SevenNet-0 (machine-learned potential) run on LaYMg2Cd4 (P4/mmm) finished: c44 = 15.88 GPa, max. Γ phonon freq. (computed cell) = 165.3 1/cm, formation energy referenced to the P4/mmm phases of LaYCd₆ and LaYMg₆ = -91.11 meV atom⁻¹, Voigt-Reuss-Hill Poisson ratio ν_VRH = 0.386, longitudinal acoustic velocity (polycrystalline average) = 3.318 km s⁻¹, v_t (polycrystal) = 1.430 km s⁻¹
PET-OMat-S (machine-learned potential) run on Au₃Cu₃Ga (No. 176) finished: c44 = 17.52 GPa, Voigt-Reuss-Hill Poisson ratio ν_VRH = 0.423, longitudinal acoustic velocity (polycrystalline average) = 3.427 km s⁻¹, v_t (polycrystal) = 1.252 km s⁻¹, Debye temperature from elastic constants = 171.1 K
PET-OMat-S (machine-learned potential) run on Ba₃As (No. 166) finished: c44 = 2.81 GPa, Voigt-Reuss-Hill Poisson ratio ν_VRH = 0.323, longitudinal acoustic velocity (polycrystalline average) = 2.289 km s⁻¹, v_t (polycrystal) = 1.171 km s⁻¹, Debye temperature from elastic constants = 101.2 K
DFT-PBEsol run on Sc₂Pt₂In (No. 127) finished: c44 = 51.84 GPa, Voigt-Reuss-Hill Poisson ratio ν_VRH = 0.345, longitudinal acoustic velocity (polycrystalline average) = 4.195 km s⁻¹, v_t (polycrystal) = 2.043 km s⁻¹, Debye temperature from elastic constants = 257.9 K
PET-MAD-S 1.6 (machine-learned potential) run on Sc2BiTe (R-3m) finished: c44 = 46.39 GPa, Voigt-Reuss-Hill Poisson ratio ν_VRH = 0.265, longitudinal acoustic velocity (polycrystalline average) = 3.919 km s⁻¹, v_t (polycrystal) = 2.217 km s⁻¹, Debye temperature from elastic constants = 246.7 K
MACE-MPA-0 (machine-learned potential) run on BaRu₂O₆ (No. 162) finished: c44 = 22.51 GPa, Voigt-Reuss-Hill Poisson ratio ν_VRH = 0.351
MACE-MPA-0 (machine-learned potential) run on ZrTi2Re8Al (P3m1) finished: c44 = 61.44 GPa, max. Γ phonon freq. (computed cell) = 230.7 1/cm, formation energy referenced to the P3m1 phases of Ti₃Re₈Al and Zr₃Re₈Al = -5.599 meV atom⁻¹, Voigt-Reuss-Hill Poisson ratio ν_VRH = 0.369, longitudinal acoustic velocity (polycrystalline average) = 5.208 km s⁻¹, v_t (polycrystal) = 2.376 km s⁻¹
PET-OMat-S (machine-learned potential) run on CoNi₅ (No. 123) finished: c44 = 130.0 GPa, Voigt-Reuss-Hill Poisson ratio ν_VRH = 0.295, longitudinal acoustic velocity (polycrystalline average) = 6.014 km s⁻¹, v_t (polycrystal) = 3.242 km s⁻¹, Debye temperature from elastic constants = 487.9 K
PET-OMat-S (machine-learned potential) run on Hf₃Co₂Cu (No. 123) finished: c44 = 45.46 GPa, Voigt-Reuss-Hill Poisson ratio ν_VRH = 0.363, longitudinal acoustic velocity (polycrystalline average) = 3.971 km s⁻¹, v_t (polycrystal) = 1.840 km s⁻¹, Debye temperature from elastic constants = 244.4 K
MACE-MPA-0 (machine-learned potential) run on CaPdSeO₆ (No. 149) finished: c44 = 36.14 GPa, Voigt-Reuss-Hill Poisson ratio ν_VRH = 0.289, longitudinal acoustic velocity (polycrystalline average) = 5.982 km s⁻¹, v_t (polycrystal) = 3.260 km s⁻¹, Debye temperature from elastic constants = 464.1 K
DFT (r2SCAN) run on InBPSb (No. 156) finished: c44 = 36.32 GPa, Voigt-Reuss-Hill Poisson ratio ν_VRH = 0.233, longitudinal acoustic velocity (polycrystalline average) = 5.217 km s⁻¹, v_t (polycrystal) = 3.079 km s⁻¹, Debye temperature from elastic constants = 363.3 K
MACE-MPA-0 (machine-learned potential) run on BaAl₂S₄ (No. 97) finished: c44 = 18.25 GPa, Voigt-Reuss-Hill Poisson ratio ν_VRH = 0.264, longitudinal acoustic velocity (polycrystalline average) = 4.509 km s⁻¹, v_t (polycrystal) = 2.554 km s⁻¹, Debye temperature from elastic constants = 285.3 K
PET-OMat-S (machine-learned potential) run on MnFe₂Ni (No. 139) finished: c44 = 120.2 GPa, Voigt-Reuss-Hill Poisson ratio ν_VRH = 0.276, longitudinal acoustic velocity (polycrystalline average) = 5.730 km s⁻¹, v_t (polycrystal) = 3.190 km s⁻¹, Debye temperature from elastic constants = 470.9 K
PET-OMAD-S (machine-learned potential) run on Mg₂Pt₄Pd₂B (No. 139) finished: c44 = 51.42 GPa, Voigt-Reuss-Hill Poisson ratio ν_VRH = 0.347, longitudinal acoustic velocity (polycrystalline average) = 4.287 km s⁻¹, v_t (polycrystal) = 2.074 km s⁻¹, Debye temperature from elastic constants = 285.0 K
vdW-DF2 run on NaMg₂AlSe₄ (No. 121) finished: c44 = 23.47 GPa, max. Γ phonon freq. (computed cell) = 323.3 1/cm, Voigt-Reuss-Hill Poisson ratio ν_VRH = 0.328, longitudinal acoustic velocity (polycrystalline average) = 4.358 km s⁻¹, v_t (polycrystal) = 2.203 km s⁻¹, Debye temperature from elastic constants = 242.3 K
MACE-MPA-0 (machine-learned potential) run on Cd₄SnS₅ (No. 139) finished: c44 = 23.96 GPa, Voigt-Reuss-Hill Poisson ratio ν_VRH = 0.318, longitudinal acoustic velocity (polycrystalline average) = 4.219 km s⁻¹, v_t (polycrystal) = 2.178 km s⁻¹, Debye temperature from elastic constants = 260.6 K
PET-OMAD-S (machine-learned potential) run on V₃MoN₄ (No. 187) finished: c44 = 232.5 GPa, max. Γ phonon freq. (computed cell) = 676.7 1/cm, formation energy referenced to the P6̄m2 phases of MoN and VN = -36.38 meV atom⁻¹, Voigt-Reuss-Hill Poisson ratio ν_VRH = 0.205, longitudinal acoustic velocity (polycrystalline average) = 9.412 km s⁻¹, v_t (polycrystal) = 5.735 km s⁻¹
PET-OMat-S (machine-learned potential) run on Nb4Rh (R-3m) finished: c44 = 67.49 GPa, Voigt-Reuss-Hill Poisson ratio ν_VRH = 0.352, longitudinal acoustic velocity (polycrystalline average) = 5.453 km s⁻¹, v_t (polycrystal) = 2.604 km s⁻¹, Debye temperature from elastic constants = 336.4 K
PET-MAD-S 1.6 (machine-learned potential) run on Y₃CuAg₂Al₃ (No. 189) finished: c44 = 58.74 GPa, max. Γ phonon freq. (computed cell) = 279.8 1/cm, formation energy referenced to the P6̄2m phases of YAgAl and YCuAl = -11.72 meV atom⁻¹, Voigt-Reuss-Hill Poisson ratio ν_VRH = 0.268, longitudinal acoustic velocity (polycrystalline average) = 4.844 km s⁻¹, v_t (polycrystal) = 2.727 km s⁻¹
PET-OMat-S (machine-learned potential) run on Fe3CoNi4 (R3m) finished: c44 = 43.53 GPa, Voigt-Reuss-Hill Poisson ratio ν_VRH = 0.035
PET-MAD-S 1.6 (machine-learned potential) run on Na₆AsBi (No. 187) finished: c44 = 6.52 GPa, Voigt-Reuss-Hill Poisson ratio ν_VRH = 0.288, longitudinal acoustic velocity (polycrystalline average) = 3.266 km s⁻¹, v_t (polycrystal) = 1.782 km s⁻¹, Debye temperature from elastic constants = 195.5 K
EAM (force field) run on CoCu (R-3m) finished: c44 = 47.68 GPa, Voigt-Reuss-Hill Poisson ratio ν_VRH = 0.330
DFT-PBEsol run on SrAl₂S₄ (No. 97) finished: c44 = 25.24 GPa, Voigt-Reuss-Hill Poisson ratio ν_VRH = 0.241, longitudinal acoustic velocity (polycrystalline average) = 5.105 km s⁻¹, v_t (polycrystal) = 2.982 km s⁻¹, Debye temperature from elastic constants = 347.4 K
DFT (r2SCAN) run on CsLiCdSe₂ (No. 119) finished: c44 = 12.49 GPa, Voigt-Reuss-Hill Poisson ratio ν_VRH = 0.246, longitudinal acoustic velocity (polycrystalline average) = 3.059 km s⁻¹, v_t (polycrystal) = 1.775 km s⁻¹, Debye temperature from elastic constants = 191.3 K